Simulation summary

When a freestanding (100)-oriented HfO2 thin film 6 cation layers thick, cut from the ferroelectric orthorhombic Pca2_1 phase (polar axis c, 1×2 cell, bare surfaces, 1 Si substituting for Hf per 51 Å² cell, dopants in the second cation layer) is calculated with LDA on r2SCAN+rVV10 geometries (remark: the same calculation in r2SCAN+rVV10 missed its lab check; the doped film is only metastable; includes the doped film's leaving its phase with the dopants in the middle), the energy of segregation from the middle of the slab (negative if exothermic) is 0.250 eV per Si.